{"compound": "2% biaxially tensile-strained free-standing ML 2H-WS2 containing one C_S defect", "method": "r2SCAN+rVV10 with spin–orbit coupling", "remark": "such values missed their lab check", "E(-1/0) - E_VBM [eV]": 1.11, "E_CBM - E(-1/0) [eV]": 0.32, "ε(0/-1) vs. vacuum [eV]": -4.68}
{"compound": "alpha-quartz SiO2", "space_group": "P3221", "system": "interstitial O next to interstitial O, in its lowest form at each charge", "method": "HSE06", "remark": "not checked against measurements", "E(-1/0) - E_VBM [eV]": 4.22}
{"compound": "monoclinic Ga2O3", "system": "Hf(Ga) center, 4i Wyckoff site, 6 O neighbours, mean distance 2.00 Å", "method": "HSE06 + a hydrogenic model with r2SCAN's band mass", "remark": "spin-orbit coupling matters here, and is left out; less sure for a partly filled d or f shell; the host's gap may be too narrow; this method missed its lab check", "E(0/+1) - E_VBM [eV]": 4.19, "E_CBM - E(0/+1) [eV]": 0.03}
{"compound": "tetragonal SnO", "system": "Ru(i) center", "method": "r2SCAN+rVV10 with HSE06 band edges", "remark": "an unsure finite-size correction; a lower state may be missing; less sure for a partly filled d or f shell; a charge may not be stable; this method missed its lab check", "E(+1/+2) - E_VBM [eV]": 0.16, "E_CBM - E(+1/+2) [eV]": 0.11}
{"compound": "wurtzite GaN", "space_group": "#186", "system": "V(N) center, net magnetization 0 μB (q = +1), 1 μB (q = 0)", "method": "HISS", "remark": "this method missed its lab check", "E(0/+1) - E_VBM [eV]": 3.62, "E_CBM - E(0/+1) [eV]": 0.43}
{"compound": "B3 AlAs", "system": "Ir(Al) center", "method": "DD-RSH-CAM", "remark": "spin-orbit coupling matters here, and is left out; less sure for a partly filled d or f shell", "E(0/+1) - E_VBM [eV]": 0.74, "E_CBM - E(0/+1) [eV]": 1.49, "E(-1/0) - E_VBM [eV]": 1.53, "E_CBM - E(-1/0) [eV]": 0.71}
{"compound": "C_Se point defect in unsupported puckered 2D SnSe", "method": "r2SCAN+rVV10", "remark": "one charge is never the lowest in HSE06 (negative U); such values missed their lab check", "E(-1/0) - E_VBM [eV]": 0.58, "E_CBM - E(-1/0) [eV]": 0.81, "ε(0/-1) vs. vacuum [eV]": -4.08}
{"compound": "zirconium oxide ZrO2", "space_group": "#29", "system": "Si(i) center", "method": "r2SCAN with HSE06 band edges", "remark": "a lower state may be missing; an unsure finite-size correction; the host's gap may be too narrow", "E(+2/+4) - E_VBM [eV]": 3.88, "E_CBM - E(+2/+4) [eV]": 1.62}